According to DFT (r2SCAN), Nb₂Mn₃Co (P6₃/mmc) has a shear modulus of 95 GPa and a Young's modulus of 235 GPa.

According to DFT (r2SCAN), CaMgGeO4 (Pnma) has a shear modulus of 55 GPa and a Young's modulus of 139 GPa.

At the DFT (r2SCAN) level, Ag₂Au₃ (P4/m) shows a shear modulus of 28 GPa and a Young's modulus of 79 GPa.

According to DFT (r2SCAN), Co₂₁Ge₂B₆ (Fm-3m) has a shear modulus of 89 GPa and a Young's modulus of 237 GPa.

According to DFT (r2SCAN), Ca₅Ni₃ (C2/m) has a shear modulus of 10 GPa and a Young's modulus of 27 GPa.

According to DFT (r2SCAN), Nb14S5 (Pnma) has a shear modulus of 88 GPa and a Young's modulus of 230 GPa.

At the r²SCAN+rVV10 level, RbDy₂Ag₃Te₅ (Cmcm) shows a shear modulus of 20 GPa and a Young's modulus of 50 GPa.

At the DFT (r2SCAN) level, CaCd₃O₄ (Cmmm) shows a shear modulus of 57 GPa and a Young's modulus of 151 GPa.

At the r²SCAN+rVV10 level, CsBaF3 (R3c) shows a shear modulus of 8 GPa and a Young's modulus of 22 GPa.

According to DFT (r2SCAN), MnCo2 (P-3m1) has a shear modulus of 84 GPa and a Young's modulus of 214 GPa.

According to DFT (r2SCAN), As₂Te₂Se (R-3m) has a shear modulus of 16 GPa and a Young's modulus of 40 GPa.

At the DFT (r2SCAN) level, Fe₄Pt (I4/m) shows a shear modulus of 86 GPa and a Young's modulus of 224 GPa.

At the DFT (r2SCAN) level, pyrochlore Gd₂Ti₂O₇ shows a shear modulus of 107 GPa and a Young's modulus of 273 GPa.

According to DFT (r2SCAN), LaAgTa2O7 (I-4m2) has a shear modulus of 34 GPa and a Young's modulus of 92 GPa.

According to r²SCAN+rVV10, Cu₂InGaTe₄ (I-4) has a shear modulus of 24 GPa and a Young's modulus of 64 GPa.

At the DFT (r2SCAN) level, TiVCu (P4/nmm) shows a shear modulus of 62 GPa and a Young's modulus of 160 GPa.